First-principles data

underdense amorphous InGaZnO$_{4}$ of density 5.53 g/cm³, Ga atom (bonded to 4 O; 3.97 Å from the defect) at interstitial H (charge -1; as H on metal; nearest metals Zn at 1.7 Å, Zn at 1.7 Å, Ga at 3.3 Å, Zn at 3.5 Å and In at 3.7 Å) by r²SCAN (remark: not checked against measurements; a learned potential made the glass; usually not the lowest form at this charge; without the cell's charged background, about 0.2 eV higher per unit of positive charge; with the core hole its sign may differ) => initial-state gallium 1s core-electron binding energy minus its mean value in the film without defects -0.08 eV, defect-induced initial-state shift in the Ga 1s binding energy of the same atom 0.25 eV